DFT results

formula & symmetry & case & method & remark & result & experiment \\
\hline
ordered In$_{0.5}$Al$_{0.5}$Sb & #160 & S-on-Sb substitution (S$_{\mathrm{Sb}}$) (next to 3 Al and 1 In), sublattice concentration 1/14 & LDA & doubtful: it includes the strain energy of another functional's geometry & ΔE$_{sub}$ -0.31 eV & - \\
InTe & #194 & freestanding sheet, 1-layer slab & LDA & - & electron affinity χ 4.00 eV & - \\
Au$_3$Sb$_4$Y$_3$ & #220 & neutral Y monovacancy (V$_{\mathrm{Y}}$), 40-atom cell, μ$_i$ = μ$_i$(pure element) & r²SCAN & - & ΔE$_f$ 4.58 eV & - \\
TiSiO4 & C2 & F substituting for O (site 4 of 5), 12.5% F & PBE & - & total magnetization of the cell 1 μ_B; maximum spin magnetic moment on a single atom 0.335 μ_B & - \\
TiO & - & (11-20) film, about 8 Å thick & PBE & - & mean density of states in a window of roughly ±0.2 eV centred on E$_F$ 0.758 states/eV per atom & - \\
1T-PtSe2 & P-3m1 & sheet, 2 layers & PBE & - & electron affinity χ 4.57 eV & - \\
BNa$_2$O$_3$Rb & #59 & - & PBE & - & mean electronic dielectric constant ε$_∞$ 2.602; long-wavelength refractive index n$_∞$ averaged over polarisation directions 1.613 & - \\
LiMg$_{14}$Sn & #38 & neutral antisite Li on the Mg sublattice (Li$_{\mathrm{Mg}}$) (site 7 of 7), 32-atom cell, μ$_i$ = μ$_i$(pure element) & PBEsol & - & ΔE$_f$ -0.21 eV & - \\
Au(111) & - & 14.5 Å thin film & revPBE & doubtful: it includes the strain energy of another functional's geometry & specific surface energy 0.88 J m⁻² & Au (Fm-3m): mean surface energy = 1.4 J/m² (solid-vapor) \\
TiMo3S8 & P-6m2 & W substituting for Mo (site 1 of 2), 1 in 12 & HSE03 & - & theoretical energy gap between occupied and unoccupied states 0.041 eV & - \\
HfSSe & #164 & freestanding sheet, number of layers: 2 & GLLB-SC & - & theoretical bandgap 1.45 eV & - \\
AgCs$_2$CuO$_2$ & #12 & - & PBE & without LO-TO splitting & maximum zone-center phonon frequency (no LO-TO splitting) 603 cm^-1 & - \\
Tl2PbSnTe4 & - & (100) film, about 7 Å thick ({0001} on the underlying hexagonal axes) & PBE & - & mean density of states in a window of roughly ±0.2 eV centred on E$_F$ 0.698 states/eV per atom & - \\
Pt$_2$SSe$_2$Te & #156 & Cl-on-S substitution (Cl$_{\mathrm{S}}$), sublattice concentration 1/4 & r²SCAN+rVV10 & - & mean density of states in a window of roughly ±0.4 eV centred on E$_F$ 0.286 states/eV per atom & - \\
LaYO3 & R32 & Ba substituting for Y, 1 in 6 & LDA & doubtful: it includes the strain energy of another functional's geometry & ΔE$_{sub}$ 4.35 eV & - \\
Na$_6$Sn$_2$Zn & #12 & - & PBE+D3(BJ) & - & mean density of states in a window of roughly ±0.2 eV centred on E$_F$ 0.106 states/eV per atom & - \\
Mo3InTe3 & P63/m & (0001) surface, 11.4 Å film & LDA & - & vacuum work function 4.84 eV & - \\
Li$_3$S$_3$Sb & #148 & - & PET-OMat-S (machine-learned potential) & - & enthalpy of formation -0.94 eV per atom & - \\
hexagonal B$_2$Ti & - & neutral interstitial O (O$_{\mathrm{i}}$), supercell of 24 atoms, under titanium-rich conditions & MACE-MPA-0 (machine-learned potential) & - & ΔE$_f$ 1.78 eV & - \\
InSbSeTe$_2$ & #6 & - & PET-MAD-S 1.6+D3(BJ) (machine-learned potential) & - & Θ$_D$ (elastic) 168.4 K & - \\
Cd$_2$Te$_3$Zn(100) & #44 & 6.7 Å thin film & SevenNet-0 (machine-learned potential) & - & specific surface energy 0.19 J m⁻² & - \\
GaAlO3 & P-1 & Pb substituting for Al, 1 in 6 & PBEsol & - & lattice constant a 3.045 angstrom; length of lattice vector b 5.828 angstrom; lattice parameter c 6.286 angstrom; ⟨d⟩ from the doped site to its 6 NNs 2.287 angstrom; lattice volume change on a per-atom basis 5.842 % & - \\
Ca$_2$P(11$\bar{2}$0) & #166 & 10.4 Å thin film & PBEsol & doubtful: it includes the strain energy of another functional's geometry & specific surface energy 0.69 J m⁻² & - \\
BiSbTe$_3$ & - & freestanding sheet & PW91 & - & electron affinity χ 4.11 eV & - \\